Computed values

- β-carborundum, B–N defect pair (BC–NC), 3C polytype, charge +1, spin 1/2, about Cs symmetry, nucleus: C with 4 Si at 1.87 to 1.89 Å, 3.1 Å from the atom with the most spin, mean of 2 alike: DD-PBE0 on HSE06 geometries isotropic ¹³C hyperfine coupling a 2.10 MHz, axial ¹³C hyperfine coupling b (A∥ = a + 2b) 2.51 MHz, net spin on the atom (in its Voronoi cell) 0.022 electrons
- amorphous HfO2 on monolayer MoS2, Hf atom (bonded to 6 O at 2.07 to 2.21 Å; 2.1 Å from the defect's centre; 5.3 Å into the amorphous HfO2 from the interface) at an O vacancy (charge 0; 5.1 Å into the amorphous HfO2 from the interface) in a stack: HSE06 ΔSCF on HSE06+D3(BJ) geometries (remark: atoms' shifts narrowly missed their lab check; one small model of the interface; the frozen core made Hf's shifts 21% too large in test molecules) core-level Hf 4f binding-energy shift (relative to the same atom without the defect) -0.75 eV
- one carbon atom introduced into the amorphous Ta₅₀C₂₅N₂₅ structure, in one cell, at the most stable site, with nearby atoms Ta 2.21, Ta 2.22, Ta 2.30, Ta 2.30, Ta 2.31, Ta 2.35 Å away, without zero-point energy: RPBE on rescaled r2SCAN geometries (remark: not checked against measurements; a learned potential made the glass) solution energy at the most stable site (per atom, from diamond) -0.37 eV
- borophosphosilicate glass with a 3:2:14 molar ratio of boron to phosphorus to silicon (model composition Si₂₈B₆P₄O₇₅), reaction Si-O + CH3OH → Si-OCH3 + H-O of one molecule with one Si-O bond, at one 1.62 Å bond picked as typical, with the attacked Si bonded to 4 O, and the leaving O to 2 Si at an angle of 143° to the bond: r2SCAN+rVV10 (remark: not checked against measurements; the glass is a bond-switching model) energy of the molecule beside the bond before it reacts (relative to the free gas and the empty glass) 0.01 eV
- β-gallium sesquioxide in C2/m, Be–Hf defect pair (BeGa–HfGa), charge +1, spin 1/2, on the Ga site with 4 O at a mean 1.84 Å and the Ga site with 6 O at a mean 2.00 Å, about C1 symmetry, nucleus: O with 1 Be at 1.87 Å and 2 Ga at 2.11 Å, with the most spin: r2SCAN on HSE06 geometries quadrupole coupling eQVzz/h of ¹⁷O -12.7 MHz, net spin on the atom (in its Voronoi cell) 0.838 electrons
- product-side complex on the gas-phase ligand-exchange pathway from IrF₆ + Ga(CH₃)₃ to Ir(CH₃)F₅ + Ga(CH₃)₂F, quartet: ωB97X-D3(BJ) entropy at 298 K and 1 bar relative to the separated reactants -115.9 J/(mol K), F-Ga distance (shorter additional bond between the two reactants) 1.88 Å, F-Ga Mayer bond order (shorter additional bond between the two reactants) 0.59, F-Ga distance (longer additional bond between the two reactants) 2.08 Å, F-Ga Mayer bond order (longer additional bond between the two reactants) 0.31, total Hirshfeld charge on the first reactant's atoms -0.61 e
- β-trisilicon tetranitride, Ge–Ge defect pair (GeSi–GeSi), net spin 0 μB at charge 0 and 1 μB at charge -1: HISS (remark: one charge is never the lowest (negative U); the pair isn't bound at some charges; this method missed its lab check) transition level above valence band (0/-1) 6.26 eV, transition level below conduction band (0/-1) 0.37 eV
- Bi_2 on Mo(110)-(2×1)-O (0.5 ML, threefold hollow sites), lowest form found, unreacted with the surface: PBEsol (remark: the same calculation in r2SCAN+rVV10 missed its lab check) binding energy per atom against isolated adatoms (positive if bound) -0.02 eV, energy to detach one atom as an isolated adatom -0.03 eV, binding energy per atom against free atoms (positive if bound) 3.25 eV
- the reaction Ni(CH2CHCH2)(Cp)* → Ni(CH2CCH2)(Cp)* + H* on Si-terminated NiSi2(111) precovered with 5.2 CH3 per nm², 1.15 nm² cell: r2SCAN+rVV10//rev-vdW-DF2 (remark: the same calculation in rev-vdW-DF2 missed its lab check on clean surfaces' barriers; DFT didn't follow the whole path) activation barrier from the adsorbed reactant 1.90 eV, energy of the transition state relative to the gas-phase reactant 0.99 eV
- a shorted capacitor of wurtzite Al0.67Sc0.33N (0001) between Ru-ended RuAl(001) electrodes, 8 cation planes thick, ordered alloy with zigzag chains of the rarer cation, CsCl-type RuAl strained to fit the film, abrupt single-domain model, polarized from bottom to top, with one N moved from the film's outermost layer into the electrode at the top interface, one per 83 Å², neutral cell: r2SCAN+rVV10 (remark: not checked against measurements; the electrode is strained by up to 5.5%) distance from the emptied site to the nearest Sc (after relaxation) 2.00 Å, distance from the emptied site to the nearest Ru (after relaxation) 2.30 Å, distance from the emptied site to the nearest N (after relaxation) 2.88 Å, distance from the emptied site to the nearest Al (after relaxation) 1.83 Å, distance from the moved N to the nearest Ru (after relaxation) 2.05 Å, distance from the moved N to the nearest Al (after relaxation) 1.86 Å
- Mg,W co-doped antipolar orthorhombic Pbca ZrO₂ with 6.25% Mg and 6.25% W on the cation sites, stress-free, one quasi-random Zr28Mg2W2O64 cell: HSE06 on r2SCAN+rVV10 geometries (remark: not checked against measurements) energy relative to the polar Pca21 phase 0.5 meV per formula unit
- Ir (iridium) in Fm-3m, (111) cleavage through a layer of substitutional Sn on Ir sites, 3.91 Sn per nm² or 1 per 4 primitive cells of the plane, neutral cell, cut between atomic planes 2.22 Å apart: PBEsol on rescaled r2SCAN geometries (remark: not checked against measurements) relaxed work of separation (both faces together) 4.18 J/m²
- fluorinated α-Al2O3(0001), with 10.2 F per nm², reaction Al(NH2)3* → Al vacancy + Al(NH2)3(g) at a top Al atom (originally bonded to 3 F and 3 O), in a rebuilt form of the surface, 1.37 nm² cell: rev-vdW-DF2//r2SCAN+rVV10 (remark: not checked against measurements; the surface has many rebuilt forms, and lower ones may exist) desorption energy of the etch product 6.02 eV
- the reaction ZrCp2Cl2* + Al(CH3)3* → ZrCp2Cl* + Al(CH3)3Cl* on Al-terminated D023-ZrAl3(110): rev-vdW-DF2 (remark: this method missed its lab check; the path may rise further; only an estimate, as no saddle converged) activation barrier from the separately adsorbed reactants 0.60 eV
- wurtzite zinc monoxide in P6₃mc, Cu–N defect pair (CuZn–NO), charge -1, spin 1/2, about C3v symmetry, nucleus: Zn with 1 N at 1.92 Å and 3 O at 2.01 to 2.03 Å, 3.09 Å from the atom with the most spin, mean of 3 alike: DD-PBE0 on HSE06 geometries quadrupole coupling eQVzz/h of ⁶⁷Zn -24.4 MHz, net spin on the atom (in its Voronoi cell) 0.007 electrons
- ScN (scandium(III) nitride) in Fm-3m, (110) facet, 15.9 Å slab, relaxed in the 1×1 cell, cut between atomic planes 1.59 Å apart, with Sc and N outermost on both sides, for the outermost N atom: r²SCAN outward displacement from the bulk site -0.10 Å, lateral displacement from the bulk site 0.00 Å, Bader charge -1.80 e, shortest N-Sc distance 2.108 Å